DFT results

formula; system; method; remark; log10 of the net turnover frequency in s⁻¹ at 150 °C, neglecting competing reactions; log10 of the net turnover frequency in s⁻¹ at 250 °C, neglecting competing reactions; log10 of the net turnover frequency in s⁻¹ at 350 °C, neglecting competing reactions
a-HfO2 (6.7 OH/nm²); "reaction O-H* + HfCpCl3 → O-HfCl3* + CpH (HfCpCl3 = trichloro(cyclopentadienyl)hafnium) at a full inhibitor layer of butanethiol (bound by BuSH + OH* → C4H9S* + H2O; 3.3 per nm²), less one molecule per cell,, 1.19 nm² supercell, gas pressure 10 Pa"; transition-state theory on ωB97M-V//r2SCAN+rVV10; "not checked against measurements; one patch of a glass that a learned potential made; with estimated vibrations"; -8.3; -4.3; -2.5